First-principles data

Q: What does DD-PBE0 on HSE06 geometries give for S on Si's site next to Zn on Si's site in diamond cubic Si [Fd-3m] (charge +1, spin 1/2, about Cs symmetry, nucleus: Zn with 3 Si at 2.34 to 2.41 Å and 1 S at 2.59 Å, part of the defect, 2.41 Å from the atom with the most spin) (remark: probably depends on the cell's size; the sign means little, as η is near 1)?
A: The eQV_zz/h (⁶⁷Zn) is -36.1 MHz.